First-principles data

[r²SCAN+rVV10] FrCuPaS3 (Cmcm): calculated band gap = 0.72 eV